DFT results

Crystal; Symmetry; Theory; Effective longitudinal optical phonon frequency [meV]
MgZrIrAl; F-43m; r²SCAN; 27
ScGeTaO6; #102; r²SCAN; 86
BiSc3S6; #11; r²SCAN; 30
ZnBe3Te4; #215; r²SCAN; 44
CoIn(BO3)2; R-3; r2SCAN+U; 68
ordered Mg0.4Cd0.6Te0.2S0.8; #119; r2SCAN+rVV10 and r2SCAN; 36
epsilon-bismuth(III) oxide; -; r²SCAN; 40
YAgSe2; #113; r²SCAN; 27
TlSmTe2; #166; r2SCAN+rVV10 and r2SCAN; 16
Ba2SnS4; #40; r2SCAN+rVV10 and r2SCAN; 25
rhombohedral lanthanum tungsten nitride; -; r²SCAN; 71
CuGa3P2Se2; #115; r²SCAN; 37
AgScZrSe4; Imma; r2SCAN+rVV10 and r2SCAN; 27
Al3O3(PO4); #160; r²SCAN; 97
Sr3P14; #14; r²SCAN; 15
lanthanum copper oxyselenide; #129; r²SCAN; 36
La2Ag2O2TeSe; P4mm; r²SCAN; 34
La2OS2; #62; r²SCAN; 41
AgGaSnSe4; #82; r2SCAN+rVV10 and r2SCAN; 23
ScSiSe3; #148; r2SCAN+rVV10 and r2SCAN; 35
potassium heptafluoroprotactinate(V); #15; r²SCAN; 40
Al2SbAs; P-4m2; r2SCAN+rVV10 and r2SCAN; 45
Sr4Cu2O7; #14; r²SCAN; 44
Ca3TeS2; P-3m1; r2SCAN+rVV10 and r2SCAN; 38